First-principles data

Task: estimate the r²SCAN result for In2PAs (space group R-3m).
Answer: theoretical density 5.078 g/cc, average nearest-neighbour interatomic distance 2.477 angstrom, unit cell dimension a 4.236 angstrom, c-axis lattice parameter 42.37 angstrom and average In-site bond length (4 nearest neighbors) 2.674 angstrom

Q: What does PBEsol+D3 give for chalcopyrite CdGeAs2 (space group I-42d) (pressure: 0.5 GPa)?
A: The volume per atom is 24 Å³/atom.

Task: estimate the GGA-PBEsol result for Hf2N2Se (space group P6_3/mmc) (-1.6% (0001) biaxial strain).
Answer: hole effective mass mh* harmonically averaged over directions 0.383 mₑ, E(ε) − E(0) 9.296 meV/atom and half-trace of the in-plane stress tensor (compression negative) -6.252 GPa

Q: What does GGA-PBEsol give for MgHgSn2As4 (space group I-4)?
A: The volume per atom is 28 Å³/atom.